Simulation summary

ordered Ge$_{0.5}$Si$_{0.5}$O$_{2}$ (space group P2$_{1}$), -3.6% biaxial strain in the (100) plane, other dimensions held
functional: PBE+D3
computed direct gap E$_{g}$,dir: 4.039 eV

Ba$_{2}$LaNbO$_{6}$ (space group C2/m), +2% biaxial strain in the (001) plane
functional: HSE06@PBE
computed band gap: 5.02 eV

Nb$_{2}$W$_{2}$S$_{5}$TeSe$_{2}$ (space group Pm), +3.38% shear strain between [010] and [100]
functional: r²SCAN+D3(BJ)
D(E) averaged from about 0.4 eV below to about 0.4 eV above E$_{F}$: 0.315 states/eV per atom
E$_{strained}$ − E$_{unstrained}$: 4.880 meV/atom
shear stress τ: 2.205 GPa

AlBN$_{2}$ (space group P-4m2), -1% biaxial strain in the (110) plane
functional: PBE
orientationally averaged effective hole mass (harmonic average): 0.703 m₀
E$_{strained}$ − E$_{unstrained}$: 2.414 meV/atom
average of the two in-plane principal stresses (tension taken as positive): -4.646 GPa